First-principles data

V3Cr (Fm-3m); LDA (VWN) (remark: doubtful: it includes the strain energy of another functional's geometry); energy of mixing from V and Cr in the Im-3m structure: -40.07 meV/atom